Simulation summary

crystal	case	functional	remark	result
clean TiN (100) facet	reaction [C6H5O3P]H* + Ru(EtCp)2 → [C6H5O3P]Ru(EtCp)* + EtCpH (Ru(EtCp)2 = bis(ethylcyclopentadienyl)ruthenium) at a full inhibitor layer of phenylphosphonic acid (bound by PhPO3H2 → PC6H6O3* + ½ H2; 4.5 per nm²), lateral cell area 1.78 nm², under 10 Pa of gas	transition-state theory on rev-vdW-DF2//r2SCAN+rVV10	not checked against measurements; from a constrained structure, not a true saddle; its electronic state is in doubt; the final products' energy is unknown; with estimated vibrations	log10 of net reaction events per site per second at 150 °C, disregarding competing reactions -78.7; log10 of net reaction events per site per second at 250 °C, disregarding competing reactions -63.9; log10 of net reaction events per site per second at 350 °C, disregarding competing reactions -53.7
hydroxylated monoclinic HfO₂(1̄11) surface with 2.3 terminal and 2.3 bridging OH groups per nm²	reaction C4H9S* → C4H8 + S* + H* at a full inhibitor layer of butanethiol (bound by BuSH + OH* → C4H9S* + H2O; 3.8 per nm²), slab cell with a surface area of 1.31 nm²	transition-state theory on HSE06-D3(BJ)//r2SCAN+rVV10	r2SCAN+rVV10 missed its lab check on layers' densities and losses; the loss may only thin the layer; with estimated vibrations	log10 of net reaction events per site per second at 150 °C, disregarding competing reactions -20.8; log10 of net reaction events per site per second at 250 °C, disregarding competing reactions -14.3; log10 of net reaction events per site per second at 350 °C, disregarding competing reactions -9.9; log10 of net reaction events per site per second at 450 °C, disregarding competing reactions -6.7